Formula	Space group	Case	Theory	Result
monoclinic BaHf3S6 (barium hafnium sulfide)	C2/m, No. 12	wavelength: 633, thickness: 10	PBEsol	contrast of the reflectance between polarisations at 633 nm 9 points; mean absorption of a small sphere in water from 400 to 700 nm 10.0 μm² per μm³; mean absorption of a small sphere in water from 700 to 1350 nm 16.8 μm² per μm³; mean ε2 of the transitions between bands from 800 to 2500 nm 0.2
purple plague (AuAl2)	-	wavelength: 633, thickness: 10	PBEsol	contrast of the reflectance between polarisations at 633 nm 0 points
hexagonal NaPtB (sodium platinum boride)	P-6m2, No. 187	wavelength: 633, thickness: 10	PBEsol	contrast of the reflectance between polarisations at 633 nm 73 points; redness a* less yellowness b* 34
hexagonal CuS (copper sulfide)	P-6m2, No. 187	wavelength: 633, thickness: 200	PBEsol	contrast of the reflectance between polarisations at 633 nm 23 points